DFT results

amorphous InGaZnO₄, O atom (bonded to 2 In and 2 Zn at 1.96 to 2.49 Å), non-defective cell, melt-quench realization 3 by HSE06 on r2SCAN geometries (remark: such values missed their lab check; a learned potential made the glass) -> ¹⁷O C_Q 4.07 MHz